Task: estimate the DFT (r2SCAN) result for intermetallic LiMgAgSn (F-43m).
Answer: net spin moment 0.00 μB/atom

Task: estimate the r²SCAN+rVV10 result for NaGe3TaO9 (P-6c2).
Answer: net spin moment 0.00 μB/atom

Task: estimate the hybrid DFT (HSE06) result for ZnCaNCl (P-3m1).
Answer: net spin moment 0.00 μB/atom

Task: estimate the DFT (r2SCAN) result for intermetallic BaPd2Cd2 (I4/mmm).
Answer: net spin moment 0.00 μB/atom

Q: What does DFT (r2SCAN) give for intermetallic RhIr (R-3m)?
A: The net spin moment is 0.00 μB/atom.

Q: What does DFT (r2SCAN) give for LiSbS2 (P2_1/m)?
A: The net spin moment is 0.00 μB/atom.

Task: estimate the r²SCAN+rVV10 result for BaS3 (barium trisulfide) (P-42_1m).
Answer: net spin moment 0.00 μB/atom

Task: estimate the DFT (r2SCAN) result for Na2TeO3 (Cc).
Answer: net spin moment 0.00 μB/atom

Q: What does DFT-PBEsol give for platinum tin phosphide (Pt3SnP) (P4mm)?
A: The net spin moment is 0.00 μB/atom.

Task: estimate the r²SCAN+rVV10 result for Rb2ZrO3 (rubidium zirconate) (Cmcm).
Answer: net spin moment 0.00 μB/atom

Q: What does r²SCAN+D4 give for Hg3AlOF7 (P3m1)?
A: The net spin moment is 0.00 μB/atom.

Q: What does DFT (r2SCAN) give for yttrium zirconium hydride (Y2ZrH8) (R-3m)?
A: The net spin moment is 0.00 μB/atom.

Task: estimate the DFT (r2SCAN) result for cobalt nickel beryllium boride (Co2Ni2BeB4) (Immm).
Answer: net spin moment 0.00 μB/atom

Task: estimate the DFT (r2SCAN) result for strontium calcium zirconium oxide (SrCaZr2O6) (P2_1/m).
Answer: net spin moment 0.00 μB/atom

Q: What does r²SCAN+rVV10 give for Zn2Se4O9 (P-1)?
A: The net spin moment is 0.00 μB/atom.

Task: estimate the r²SCAN+rVV10 result for NaCaAs (Pnma).
Answer: net spin moment 0.00 μB/atom

Q: What does DFT (r2SCAN) give for YPtAl (P-62m)?
A: The net spin moment is 0.00 μB/atom.

Task: estimate the DFT (r2SCAN) result for terbium ruthenium antimonide (TbRu2Sb) (Fm-3m) (remark: 4f moments left out).
Answer: net spin moment 0.00 μB/atom

Task: estimate the rev-vdW-DF2 result for SnI2·2H2O (Fmm2).
Answer: net spin moment 0.00 μB/atom

Task: estimate the DFT (r2SCAN) result for LiNiZn (Cmmm).
Answer: net spin moment 0.00 μB/atom

Q: What does DFT (r2SCAN) give for Be4ON2 (Fd-3m)?
A: The net spin moment is 0.00 μB/atom.

Q: What does r²SCAN+rVV10 give for Li2CaGeO4 (lithium calcium germanate) (I-42m)?
A: The net spin moment is 0.00 μB/atom.

Task: estimate the DFT (r2SCAN) result for Be2Li4GeSi (P-6m2).
Answer: net spin moment 0.00 μB/atom

Q: What does DFT-PBEsol give for ScSiB (I4_1md)?
A: The net spin moment is 0.00 μB/atom.

Q: What does DFT (r2SCAN) give for cubic Laves phase titanium diberyllide?
A: The net spin moment is 0.42 μB/atom.

Q: What does r²SCAN+rVV10 give for rubidium copper sulfide (RbCuS) (Pnma)?
A: The net spin moment is 0.00 μB/atom.

Q: What does DFT (r2SCAN) give for intermetallic Na4Pt3 (P4/mmm)?
A: The net spin moment is 0.00 μB/atom.

Task: estimate the r²SCAN+rVV10 result for SnBaGe3O9 (P-6c2).
Answer: net spin moment 0.00 μB/atom

Q: What does DFT (r2SCAN) give for InNbS2 (P-6m2)?
A: The net spin moment is 0.00 μB/atom.

Task: estimate the r²SCAN+rVV10 result for intermetallic SrSn (Cmcm).
Answer: net spin moment 0.00 μB/atom

Q: What does DFT (r2SCAN) give for Li2LaO3H (P2_1/m)?
A: The net spin moment is 0.00 μB/atom.

Q: What does DFT (r2SCAN) give for barium platinum antimonide (BaPt2Sb2) (P4/nmm)?
A: The net spin moment is 0.00 μB/atom.